Simulation summary

- La₂MgPt₄Sb₃ (P-4m2): DFT (r2SCAN) colour CIELAB (L*) 72, colour CIELAB (a*) 3, colour CIELAB (b*) -1, colour CIELAB (C*) 3
- Pd₆Ag₅Ga (Immm): DFT (r2SCAN) colour CIELAB (L*) 82, colour CIELAB (a*) 0.00, colour CIELAB (b*) 6, colour CIELAB (C*) 6
- EuCuOSe (P4/nmm): DFT (r2SCAN) colour CIELAB (L*) 49, colour CIELAB (a*) 7, colour CIELAB (b*) -6, colour CIELAB (C*) 9
- SrPt₃O₄ (Pm-3n): DFT (r2SCAN) colour CIELAB (L*) 66, colour CIELAB (a*) 10, colour CIELAB (b*) 7, colour CIELAB (C*) 12
- ScCuAgGa (F-43m): DFT (r2SCAN) colour CIELAB (L*) 79, colour CIELAB (a*) -2, colour CIELAB (b*) 14, colour CIELAB (C*) 14
- YScAsTe (R3m): r2SCAN+rVV10 colour CIELAB (L*) 65, colour CIELAB (a*) 3, colour CIELAB (b*) -1, colour CIELAB (C*) 3
- CaPt2ZnSi2 (P-3m1): DFT (r2SCAN) colour CIELAB (L*) 81, colour CIELAB (a*) 1, colour CIELAB (b*) 12, colour CIELAB (C*) 12
- CaRu₂GeP (I4mm): DFT (r2SCAN) colour CIELAB (L*) 73, colour CIELAB (a*) -4, colour CIELAB (b*) 6, colour CIELAB (C*) 7
- Ba₂Mg₄SnGe₃ (P-4m2): DFT (r2SCAN) colour CIELAB (L*) 72, colour CIELAB (a*) -2, colour CIELAB (b*) -9, colour CIELAB (C*) 9
- Ti₂Zn₂Al (Cmmm): DFT (r2SCAN) colour CIELAB (L*) 77, colour CIELAB (a*) -1, colour CIELAB (b*) 3, colour CIELAB (C*) 3
- Sc6AuZn5 (Cmmm): DFT (r2SCAN) colour CIELAB (L*) 74, colour CIELAB (a*) 0.00, colour CIELAB (b*) 3, colour CIELAB (C*) 3
- Sc₆Sb₅Te (C2/m): r2SCAN+rVV10 colour CIELAB (L*) 71, colour CIELAB (a*) 0.00, colour CIELAB (b*) 0.00, colour CIELAB (C*) 0.00
- BaMg₄In (Cmcm): DFT (r2SCAN) colour CIELAB (L*) 84, colour CIELAB (a*) -1, colour CIELAB (b*) -2, colour CIELAB (C*) 2
- ScNi₂Ge₂ (P4/nmm): DFT (r2SCAN) colour CIELAB (L*) 74, colour CIELAB (a*) 3, colour CIELAB (b*) -1, colour CIELAB (C*) 3
- Na₃Ag₂Sn₄ (C2/m): DFT (r2SCAN) colour CIELAB (L*) 79, colour CIELAB (a*) -2, colour CIELAB (b*) -4, colour CIELAB (C*) 4
- Sc₂Ir₂Ga₃Al (Cm): DFT (r2SCAN) colour CIELAB (L*) 77, colour CIELAB (a*) 2, colour CIELAB (b*) 6, colour CIELAB (C*) 7
- PdPt₂Au (R-3m): DFT (r2SCAN) colour CIELAB (L*) 87, colour CIELAB (a*) 1, colour CIELAB (b*) 3, colour CIELAB (C*) 3
- Ti3RuPd4 (P4/mmm): DFT (r2SCAN) colour CIELAB (L*) 77, colour CIELAB (a*) 2, colour CIELAB (b*) -3, colour CIELAB (C*) 4
- Sr2Pd3CuSn4 (P-4m2): DFT (r2SCAN) colour CIELAB (L*) 83, colour CIELAB (a*) 0.00, colour CIELAB (b*) 17, colour CIELAB (C*) 17
- ScTiCuZn (F-43m): DFT (r2SCAN) colour CIELAB (L*) 68, colour CIELAB (a*) 14, colour CIELAB (b*) 3, colour CIELAB (C*) 14
- Y₂ScGa₆ (P6/mmm): DFT (r2SCAN) colour CIELAB (L*) 75, colour CIELAB (a*) 0.00, colour CIELAB (b*) 2, colour CIELAB (C*) 2
- HgSn₄Se₈ (R-3m): r2SCAN+rVV10 colour CIELAB (L*) 61, colour CIELAB (a*) -1, colour CIELAB (b*) -6, colour CIELAB (C*) 6
- Zr5Zn3 (Cmmm): DFT (r2SCAN) colour CIELAB (L*) 80, colour CIELAB (a*) 1, colour CIELAB (b*) 5, colour CIELAB (C*) 5
- TaCrSi4 (C2/m): DFT (r2SCAN) colour CIELAB (L*) 76, colour CIELAB (a*) -3, colour CIELAB (b*) 2, colour CIELAB (C*) 3
- CeCrGe₃ (P6₃/mmc): DFT (r2SCAN) colour CIELAB (L*) 78, colour CIELAB (a*) 2, colour CIELAB (b*) 2, colour CIELAB (C*) 2
- Ba₄Pd₃In (Pmm2): DFT (r2SCAN) colour CIELAB (L*) 71, colour CIELAB (a*) 2, colour CIELAB (b*) 1, colour CIELAB (C*) 3
- ScZr₃Ir₂ (Pmc2₁): DFT (r2SCAN) colour CIELAB (L*) 74, colour CIELAB (a*) 2, colour CIELAB (b*) 3, colour CIELAB (C*) 3
- Co₅Ni₃ (Cmmm): DFT (r2SCAN) colour CIELAB (L*) 82, colour CIELAB (a*) 4, colour CIELAB (b*) -2, colour CIELAB (C*) 5
- BaCaGa (C2/m): DFT (r2SCAN) colour CIELAB (L*) 77, colour CIELAB (a*) 2, colour CIELAB (b*) 4, colour CIELAB (C*) 4
- Ni₅InGa₂ (I4/mmm): DFT (r2SCAN) colour CIELAB (L*) 78, colour CIELAB (a*) 2, colour CIELAB (b*) 16, colour CIELAB (C*) 16
- Sc3NiIn (P63/mmc): DFT (r2SCAN) colour CIELAB (L*) 78, colour CIELAB (a*) 1, colour CIELAB (b*) 4, colour CIELAB (C*) 4
- Y₂TaC₂ (C2/c): DFT (r2SCAN) colour CIELAB (L*) 65, colour CIELAB (a*) 2, colour CIELAB (b*) 0.00, colour CIELAB (C*) 3